DFT results

CrIn$_{4}$ in Im-3m, cubic / PBEsol+DMFT at 600 K with a fixed double counting, paramagnetic / paramagnetic DMFT band gap 0.0 eV / DMFT quasiparticle mass enhancement m*/m$_{b}$ 1.99 / DMFT-calculated electronic heat capacity coefficient per f.u. 3.2 mJ/(mol K²) / instantaneous local moment (DFT+DMFT) 2.449 μ_B / local magnetic moment at long times in dynamical mean-field theory 0.90 μ_B
Fe2Co2Al7 in R-3m, double counting: fixed, bands: pbesol, kelvin: 600 / PBEsol+DMFT at 600 K with a fixed double counting, paramagnetic / paramagnetic DMFT band gap 0.0 eV / DMFT quasiparticle mass enhancement m*/m$_{b}$ 2.35 / DMFT-calculated electronic heat capacity coefficient per f.u. 45.8 mJ/(mol K²) / largest long-lived local moment along one axis in paramagnetic DMFT 1.11 μ_B / largest DMFT instantaneous local moment m$_{inst}$ along the spin quantisation axis 1.91 μ_B